Computed values

a free-standing (111) film of 8 cation layers cut from polar orthorhombic (Pca21) Hf0.5Zr0.5O2, polar axis c, Hf and Zr in alternate planes, in-plane lattice relaxed, with areas as cut, bare by r2SCAN on r2SCAN+rVV10 geometries (remark: not checked against measurements; includes the effect of the field from its faces' net charge) -> excess energy per surface area (mean of both faces, relative to the crystal) 1.497 J/m², energy relative to the bulk monoclinic (P21/c) phase 319.7 meV per cation
a free-standing (101) film of 12 cation layers cut from non-polar orthorhombic (Pbcn) ZrO2, indexed on a 5.0 × 5.6 × 5.2 Å cell, bare by r2SCAN on r2SCAN+rVV10 geometries (remark: not checked against measurements; the Pbcn crystal isn't quite a minimum; the film left that phase as it relaxed, and what it became depends on the search) -> excess energy per surface area (mean of both faces, relative to the crystal) 1.071 J/m², energy relative to the bulk monoclinic (P21/c) phase 351.7 meV per cation, magnitude of the difference between its faces' vacuum levels 0.00 eV